Calculated properties

MnNi2Cu (I4/mmm), (100) surface, 5.4 Å film
functional: hybrid DFT (HSE06)
remark: doubtful: it includes the strain energy of another functional's geometry
surface formation energy: 1.56 J/m^2

Al₂Au₄Sr₃ (No. 12), platinum at the gold position (PtAu) (3-fold site), 1 in 12
functional: M06-SX
average DOS within approximately ±0.4 eV of the Fermi level: 0.391 states/eV per atom

MoS₈TaW₂ (No. 1), neutral vacant sulfur site (VS) (site 6 of 8), 24-atom cell, from the pure elements
functional: optPBE-vdW
remark: doubtful: it includes the strain energy of another functional's geometry
formation energy E_f: 2.79 eV

Co₂Fe₃Ni (No. 99), (110)-oriented surface, 6.9 Å film
functional: HISS
average DOS within approximately ±0.2 eV of the Fermi level: 0.184 states/eV per atom
spin polarization near EF: 36.80 %
max. atomic spin moment ms: 3.365 μ_B

LuO₄Y, film, in (010) orientation,, about 7 Å thick (on the ordered crystal's own axes), with Sc for the outermost Lu
functional: hybrid DFT (HSE06)
theoretical direct band gap: 4.141 eV

Ba₃Ga₂Ge₂ (No. 71), (010)-oriented surface, 12.4 Å film
functional: HSEsol
remark: doubtful: it includes the strain energy of another functional's geometry
surface formation energy: 0.88 J/m^2

Mg10LaPd2 (P-1), neutral Mg-on-Pd antisite, 26-atom cell, from the pure elements
functional: r2SCAN+SOC
remark: doubtful: it includes the strain energy of another functional's geometry
formation energy E_f: 1.34 eV

CoNb₃S₆ (No. 182), zirconium at the niobium position (ZrNb) (site 1 of 2), 1 in 12
functional: DFT (r2SCAN)
remark: doubtful: a missing or small moment may come from starting with too little spin, or none
ΔE_sub: -0.81 eV

Fe₄Ni₅Pd (No. 47), (110)-oriented surface, 6.1 Å film
functional: DFT (LDA)
magnetic moment: 1.48 μB per atom

AlAs₂Zr₆ (No. 189)
functional: DFT (r2SCAN)
average volume per atom: 20.4 Å^3/atom

NbW2S5Te (Cm)
functional: r2SCAN+D3(BJ)
average layer spacing d_avg: 6.321 Å

Cs₃H₅Pd (No. 127), neutral vacant cesium site (VCs) (10-fold site), 36-atom cell
functional: r2SCAN50
theoretical largest spacing between adjacent energy levels near the Fermi level: 3.344 eV
theoretical E_LUMO − E_HOMO: 1.946 eV
max. atomic spin moment ms: 0.194 μ_B

GaNi₂V (No. 123), (110)-oriented surface, 3.7 Å film
functional: PET-OMat-S (machine-learned potential)
surface formation energy: 1.83 J/m^2

AsHf₂NiP (No. 194), platinum at the nickel position (PtNi), 1 in 6
functional: hybrid DFT (HSE06)
average DOS within approximately ±0.4 eV of the Fermi level: 0.170 states/eV per atom

ε-tricobalt nitride
functional: PBEsol+U
average DOS within approximately ±0.4 eV of the Fermi level: 0.738 states/eV per atom
spin polarization near EF: -56.29 %
max. atomic spin moment ms: 1.391 μ_B

Ag2GaGeTe4 (I-4), neutral Ga vacancy, 32-atom cell
functional: DFT (r2SCAN)
avg. 1NN radial relaxation around the defect (+ outward, − inward): -0.174 Å
largest displacement of a host atom: 0.358 Å

Al₁₃Ba₇ (No. 164), gallium at the aluminum position (GaAl) (6-fold site), 1 in 26
functional: hybrid DFT (HSE06)
ΔE_sub: -0.27 eV

Al₄NiPtRu₂ (No. 25)
functional: mBEEF
average DOS within approximately ±0.4 eV of the Fermi level: 0.255 states/eV per atom

Ba₃Cl₂Sn (No. 71)
functional: MS-B86bl
remark: doubtful: it includes the strain energy of another functional's geometry
heat of formation: -1.54 eV/atom

As₃GeInZn (No. 8), (010)-oriented surface, 6.1 Å film
functional: DFT (PBEsol)
E_vac − E_CBM: 4.79 eV

InSSbTe₂ (No. 8)
functional: PBEsol+D3(BJ)
remark: doubtful: it includes the strain energy of another functional's geometry
heat of formation: -0.23 eV/atom

Bi₅SbSe₂Te₇ (No. 8)
functional: r2SCAN+D3(BJ)
heat of formation: -0.29 eV/atom

GeTi, film, in (001) orientation,, about 9 Å thick, with Hf for the outermost Ti
functional: MS1
vacuum work function: 3.62 eV

B₂CLu (No. 55), sulfur at the carbon position (SC), 1 in 8
functional: optB88-vdW
remark: doubtful: it includes the strain energy of another functional's geometry
ΔE_sub: 1.66 eV